First-principles data

Within HSE06 on r2SCAN geometries, a Ga atom (bonded to 4 O; 3.16 Å from the defect) at an O vacancy holding one H (charge -1; as H on metal; the missing O was bonded to 2 Ga and 2 Zn; nearest metals Ga at 1.5 Å, Ga at 1.6 Å, Zn at 1.9 Å, Zn at 2.4 Å and Zn at 2.9 Å) in amorphous oxide of Ga and Zn in the atomic ratio 1:1 (remark: such values missed their lab check; a learned potential made the glass; metals trap two of the electrons, and in HSE06 such forms are almost never as stable as charge +1) is found to have a quadrupole coupling C_Q of ⁷¹Ga of 22.5 MHz.

Within HSE06 on r2SCAN geometries, a Ga atom (bonded to 4 O; 2.93 Å from the defect) at an O vacancy (charge +2; the missing O was bonded to 1 In and 2 Ga; nearest metals Ga at 2.1 Å, Ga at 2.3 Å, Ga at 2.5 Å, In at 2.9 Å and Ga at 2.9 Å) in amorphous indium gallium zinc oxide with an atomic ratio of In:Ga:Zn = 1:4:1 (remark: such values missed their lab check; a learned potential made the glass) is found to have a quadrupole coupling C_Q of ⁷¹Ga of 18.3 MHz.

Within HSE06 on r2SCAN geometries, a Ga atom (bonded to 4 O; 3.26 Å from the defect) at an O vacancy holding one H (charge -1; as H on metal; the missing O was bonded to 4 In; nearest metals In at 2.0 Å, In at 2.1 Å, In at 2.2 Å, In at 2.8 Å and Ga at 3.3 Å) in amorphous In-Ga oxide (In:Ga = 1:2) (remark: such values missed their lab check; a learned potential made the glass; metals trap two of the electrons, and in HSE06 such forms are almost never as stable as charge +1) is found to have a quadrupole coupling C_Q of ⁷¹Ga of 7.7 MHz.

A Ga atom (bonded to 4 O at 1.80 to 1.93 Å) (the lower in coupling of 2 such) in amorphous indium gallium zinc oxide with an atomic ratio of In:Ga:Zn = 2:1:1 (defect-free, quenched sample 6) was studied in HSE06 on r2SCAN geometries (remark: such values missed their lab check; a learned potential made the glass), where its quadrupole coupling C_Q of ⁷¹Ga equals 25.3 MHz.

A Ga atom (bonded to 5 O at 1.88 to 2.00 Å) in a-InGaZnO4 model prepared by cooling at 270 K/ps (defect-free, quenched sample 7) was studied in r2SCAN with semicore states (remark: such values missed their lab check; a learned potential made the glass; the sign means little, as η is near 1), where its quadrupole coupling C_Q of ⁷¹Ga equals 18.5 MHz.

A Ga atom (bonded to 4 O; 3.84 Å from the defect) at an O vacancy (charge 0; the missing O was bonded to 2 Ga and 2 Zn; nearest metals Ga at 1.6 Å, Ga at 1.7 Å, Zn at 2.6 Å, Zn at 2.8 Å and Zn at 3.3 Å) in amorphous Ga-Zn oxide (Ga:Zn = 1:2) was studied in LAK on r2SCAN geometries (remark: such values missed their lab check; a learned potential made the glass; includes a lasting rearrangement of the glass), where its quadrupole coupling C_Q of ⁷¹Ga equals -7.3 MHz.

A Ga atom (bonded to 5 O at 1.84 to 2.12 Å) in amorphous indium gallium zinc oxide with an atomic ratio of In:Ga:Zn = 2:1:2 (defect-free, quenched sample 1) was studied in r²SCAN (remark: such values missed their lab check; a learned potential made the glass), where its quadrupole coupling C_Q of ⁷¹Ga equals 18.2 MHz and its field-gradient asymmetry η equals 0.79.

Within r2SCAN with semicore states, a Ga atom (bonded to 4 O at 1.86 to 1.88 Å) in amorphous Ga2O3 (defect-free, quenched sample 2) (remark: such values missed their lab check; a learned potential made the glass) is found to have a quadrupole coupling C_Q of ⁷¹Ga of 6.1 MHz.

Within LAK on r2SCAN geometries, a Ga atom (bonded to 4 O at 1.81 to 1.95 Å) in amorphous In-Ga-Zn oxide (In:Ga:Zn = 1:3:2) (defect-free, quenched sample 3) (remark: such values missed their lab check; a learned potential made the glass) is found to have a quadrupole coupling C_Q of ⁷¹Ga of -28.5 MHz.

A Ga atom (bonded to 5 O at 1.85 to 2.31 Å) in amorphous indium gallium zinc oxide with an atomic ratio of In:Ga:Zn = 4:2:3 (defect-free, quenched sample 6) was studied in r2SCAN with semicore states (remark: such values missed their lab check; a learned potential made the glass), where its quadrupole coupling C_Q of ⁷¹Ga equals 18.5 MHz.

A Ga atom (bonded to 4 O; 2.91 Å from the defect) at interstitial H (charge +1; as a hydroxyl; nearest metals In at 2.5 Å, In at 2.6 Å, Zn at 2.7 Å, In at 2.8 Å and Zn at 2.8 Å) in amorphous In-Ga-Zn oxide (In:Ga:Zn = 1:1:2) was studied in HSE06 on r2SCAN geometries (remark: such values missed their lab check; a learned potential made the glass; the sign means little, as η is near 1), where its quadrupole coupling C_Q of ⁷¹Ga equals 14.0 MHz.

Within HSE06 on r2SCAN geometries, a Ga atom (bonded to 4 O and 1 H; to 5 O without the defect; 1.87 Å from the defect) at an O vacancy holding one H (charge +1; as H on metal; the missing O was bonded to 1 In, 2 Ga and 1 Zn; nearest metals Ga at 2.0 Å, Ga at 2.2 Å, Zn at 2.2 Å, In at 2.6 Å and Ga at 2.9 Å) in amorphous indium gallium zinc oxide with an atomic ratio of In:Ga:Zn = 2:3:1 (remark: such values missed their lab check; a learned potential made the glass; includes a lasting rearrangement of the glass) is found to have a quadrupole coupling C_Q of ⁷¹Ga of -12.4 MHz.

Within HSE06 on r2SCAN geometries, a Ga atom (bonded to 4 O; 3.37 Å from the defect) at an O vacancy (charge +2; the missing O was bonded to 2 In and 1 Ga; nearest metals In at 2.2 Å, Ga at 2.3 Å, In at 2.6 Å, In at 3.0 Å and Ga at 3.4 Å) in amorphous indium gallium zinc oxide with an atomic ratio of In:Ga:Zn = 3:2:1 (remark: such values missed their lab check; a learned potential made the glass) is found to have a quadrupole coupling C_Q of ⁷¹Ga of 16.4 MHz.

Within LAK on r2SCAN geometries, a Ga atom (with a share of the trapped electrons; neighbours O at 1.83, 1.86 and 1.89 Å; nearest metal In at 2.70 Å; 4.4 Å from the defect) at interstitial H (charge -1; as a hydroxyl; nearest metals In at 2.6 Å, Ga at 2.6 Å, In at 2.6 Å, Ga at 2.9 Å and Ga at 3.3 Å) in amorphous indium gallium zinc oxide with an atomic ratio of In:Ga:Zn = 1:2:1 (remark: such values missed their lab check; a learned potential made the glass; metals trap two of the electrons, and in HSE06 such forms are almost never as stable as charge +1; includes a lasting rearrangement of the glass) is found to have a quadrupole coupling C_Q of ⁷¹Ga of -9.2 MHz and a field-gradient asymmetry η of 0.39.

Within r²SCAN, a Ga atom (with a share of the trapped electrons; neighbours O at 1.87, 1.89 and 1.90 Å; nearest metal In at 2.57 Å; 3.64 Å from the defect) at interstitial H (charge -1; as a hydroxyl; nearest metals Ga at 2.3 Å, In at 2.7 Å, Ga at 2.9 Å, In at 2.9 Å and Ga at 2.9 Å) in amorphous In-Ga-Zn oxide (In:Ga:Zn = 2:2:1) (remark: such values missed their lab check; a learned potential made the glass; metals trap two of the electrons, and in HSE06 such forms are almost never as stable as charge +1) is found to have a quadrupole coupling C_Q of ⁷¹Ga of -21.1 MHz and a field-gradient asymmetry η of 0.47.

A Ga atom (bonded to 4 O; 3.55 Å from the defect) at an O vacancy holding two H (charge 0; as two H on metals; the missing O was bonded to 1 In and 2 Zn; nearest metals Zn at 2.2 Å, In at 2.2 Å, Zn at 2.4 Å, In at 2.9 Å and Zn at 3.2 Å) in amorphous indium gallium zinc oxide with an atomic ratio of In:Ga:Zn = 2:1:3 was studied in r²SCAN (remark: such values missed their lab check; a learned potential made the glass), where its quadrupole coupling C_Q of ⁷¹Ga equals 15.5 MHz and its field-gradient asymmetry η equals 0.58.

A Ga atom (bonded to 4 O at 1.82 to 1.87 Å) in amorphous indium gallium zinc oxide with an atomic ratio of In:Ga:Zn = 1:1:4 (defect-free, quenched sample 1) was studied in r²SCAN (remark: such values missed their lab check; a learned potential made the glass), where its quadrupole coupling C_Q of ⁷¹Ga equals -9.2 MHz and its field-gradient asymmetry η equals 0.82.

A Ga atom (bonded to 4 O; 3.34 Å from the defect) at interstitial H (charge -1; as a hydroxyl; nearest metals Ga at 2.6 Å, In at 2.6 Å, In at 2.6 Å, In at 2.7 Å and In at 3.2 Å) in amorphous oxide of In and Ga in the atomic ratio 1:1 was studied in HSE06 on r2SCAN geometries (remark: such values missed their lab check; a learned potential made the glass; it may ionize in a larger cell; metals trap two of the electrons, and in HSE06 such forms are almost never as stable as charge +1), where its quadrupole coupling C_Q of ⁷¹Ga equals -21.5 MHz.

A Ga atom (neighbours O at 1.87, 1.91, 1.95, 1.95 and 2.04 Å; nearest metal In at 2.99 Å; 2.52 Å from the defect) at interstitial H (charge +1; as a hydroxyl; nearest metals Ga at 2.4 Å, In at 2.5 Å, Ga at 2.5 Å, In at 2.6 Å and In at 3.3 Å) in amorphous oxide of In and Ga in the atomic ratio 3:1 was studied in r²SCAN (remark: such values missed their lab check; a learned potential made the glass), where its quadrupole coupling C_Q of ⁷¹Ga equals 12.9 MHz and its field-gradient asymmetry η equals 0.42.

A Ga atom (bonded to 4 O; 3.66 Å from the defect) at interstitial H (charge +1; as a hydroxyl; nearest metals Zn at 2.3 Å, In at 2.6 Å, In at 2.7 Å, In at 2.7 Å and Zn at 3.0 Å) in amorphous indium gallium zinc oxide with an atomic ratio of In:Ga:Zn = 5:1:3 was studied in HSE06 on r2SCAN geometries (remark: such values missed their lab check; a learned potential made the glass), where its quadrupole coupling C_Q of ⁷¹Ga equals 22.3 MHz.

Within r²SCAN, a Ga atom (bonded to 4 O; 2.83 Å from the defect) at an O vacancy holding two H (charge 0; as two H on metals; the missing O was bonded to 1 In and 3 Ga; nearest metals Ga at 2.1 Å, Ga at 2.1 Å, In at 2.3 Å, Ga at 2.8 Å and In at 3.5 Å) in amorphous In-Ga oxide (In:Ga = 1:5) (remark: such values missed their lab check; a learned potential made the glass) is found to have a quadrupole coupling C_Q of ⁷¹Ga of 15.4 MHz and a field-gradient asymmetry η of 0.73.